Simulation summary

With r2SCAN meta-GGA, we obtain for substitutional C on the Si site with added F near the SiO₂/4H-SiC{0001} interface (3.2 Å into the 4H-SiC from interface 1, the Si face, (0001), of 4H-SiC against SiO2) (remark: one site in one model; a metastable level in HSE06; includes a wider rearrangement of the stack; the same calculation in HSE06 missed its lab check) a transition level above valence band of 4H-SiC (+3/+2) of 0.33 eV.